Simulation summary

Task: estimate the r2SCAN result for Sc6MnAl2 in P-62m, no. 189.
Answer: elastic stiffness constant C11 116 GPa, elastic stiffness constant C12 42.9 GPa, elastic stiffness constant C13 52.8 GPa, elastic stiffness constant C33 78.5 GPa and elastic stiffness constant C44 47.0 GPa

Task: estimate the r2SCAN+rVV10 result for RbAg2ICl6 in P1.
Answer: formation energy per atom -0.84 eV per atom